Computed values

| Formula | Space group | System | Method | Density of states within about 0.4 eV of the Fermi energy [states/eV per atom] |
|---|---|---|---|---|
| Ag3O | P-31m | - | HSE | 0.074 |
| Pt5PdZn2 | Pbam | - | HSE03 | 0.679 |
| Ta2V2GeSi | P4mm | Zr atom occupying a Ta lattice site (next to 4 Ge and 1 Si), 1 in 8 | HSE | 0.355 |
| Cu2Sn | P4/nmm | As atom occupying a Sn lattice site, 1 in 8 | r2SCAN+SOC | 0.304 |
| TaNb2Mo3 | Pmma | neutral antisite Ta on the Nb sublattice (next to 4 Mo and 4 Nb), 24-atom cell | GGA-PBEsol | 0.722 |
| VS | P-6m2 | neutral V vacancy, 36-atom cell | HSEsol | 0.501 |
| Ni5GaSe8 | I-4m2 | - | r²SCAN | 0.609 |
| B20 NiSi | P2_13 | Ag atom occupying a Si lattice site, 1 in 16 | optB88-vdW | 0.333 |